r2SCAN run on monoclinic SrSO3 (strontium sulfite) [No. 11] finished: density = 3.939 g/cm³, nearest-neighbor distance averaged over all atoms = 1.751 angstrom, unit-cell parameter a = 4.432 angstrom, lattice constant b = 5.274 angstrom, lattice parameter c = 6.290 angstrom, lattice parameter β (conventional cell) = 105.9 ° [measured: SrSO3 (orthorhombic): density 3.9 g/cm³]
PBEsol run on willemite-II silicon nitride [No. 220], (001) biaxial strain, ε = +1.5% finished: density = 3.415 g/cm³, nearest-neighbor distance averaged over all atoms = 1.754 angstrom, minimum distance from Si to its nearest neighbors = 1.754 angstrom, longest center-to-vertex distance in the Si coordination polyhedron = 1.759 angstrom, relative change in the (001) interplanar spacing = -1.606 % [measured: unstrained Si3N4 (P63/m): density 3.2 g/cm³ (ceramic, hot-pressed, >95% Si3N4)]
r2SCAN run on TiRu5CoAl5 [I-4m2] finished: density = 7.851 g/cm³, nearest-neighbor distance averaged over all atoms = 2.565 angstrom, unit-cell parameter a = 4.208 angstrom, lattice parameter c = 17.85 angstrom, avg. NN distance at the Ti site (8 neighbors) = 2.608 angstrom
r2SCAN run on orthorhombic Mg4SSe3 [No. 38] finished: density = 3.011 g/cm³, nearest-neighbor distance averaged over all atoms = 2.512 angstrom, unit-cell parameter a = 4.148 angstrom, lattice constant b = 8.300 angstrom, lattice parameter c = 11.73 angstrom, avg. NN distance at the Mg site (4 neighbors) = 2.541 angstrom
PBEsol run on monoclinic BaLaNiPO6 [No. 8] finished: density = 6.923 g/cm³, nearest-neighbor distance averaged over all atoms = 1.939 angstrom, unit-cell parameter a = 9.322 angstrom, lattice constant b = 5.387 angstrom, lattice parameter c = 5.410 angstrom, lattice parameter β (conventional cell) = 125.4 °
r²SCAN+D3(BJ) run on Ti2S3Se [P3m1] finished: density = 3.838 g/cm³, nearest-neighbor distance averaged over all atoms = 2.455 angstrom, unit-cell parameter a = 3.369 angstrom, lattice parameter c = 11.92 angstrom, avg. NN distance at the Ti site (6 neighbors) = 2.468 angstrom
r2SCAN run on tetragonal HfTiGe [No. 129] finished: density = 9.393 g/cm³, nearest-neighbor distance averaged over all atoms = 2.720 angstrom, unit-cell parameter a = 3.794 angstrom, lattice parameter c = 7.344 angstrom, avg. NN distance at the Ge site (9 neighbors) = 2.744 angstrom
r²SCAN+D3(BJ) run on trigonal Bi4As2Te3 [No. 164] finished: density = 8.097 g/cm³, nearest-neighbor distance averaged over all atoms = 3.003 angstrom, unit-cell parameter a = 4.294 angstrom, lattice parameter c = 17.57 angstrom, average distance from the Te site to its first coordination shell = 3.140 angstrom
PBEsol run on monoclinic Ag8InSn2 [No. 12] finished: density = 10.01 g/cm³, nearest-neighbor distance averaged over all atoms = 2.894 angstrom, lattice constant b = 4.072 angstrom, lattice parameter c = 6.710 angstrom, lattice parameter β (conventional cell) = 105.9 °, avg. NN distance at the Ag site (12 neighbors) = 2.955 angstrom
r2SCAN run on tetragonal Pt2B [No. 123] finished: density = 17.13 g/cm³, nearest-neighbor distance averaged over all atoms = 2.328 angstrom, unit-cell parameter a = 3.799 angstrom, lattice parameter c = 2.692 angstrom, avg. NN distance at the Pt site (15 neighbors) = 2.963 angstrom
r2SCAN run on RuPd3Ir2Si3 [Imm2] finished: density = 11.65 g/cm³, nearest-neighbor distance averaged over all atoms = 2.407 angstrom, unit-cell parameter a = 7.451 angstrom, lattice constant b = 10.79 angstrom, lattice parameter c = 6.310 angstrom
r2SCAN run on cubic GeNbF6 [No. 225] finished: density = 3.111 g/cm³, nearest-neighbor distance averaged over all atoms = 2.013 angstrom, unit-cell parameter a = 8.420 angstrom, avg. NN distance at the Ge site (6 neighbors) = 2.228 angstrom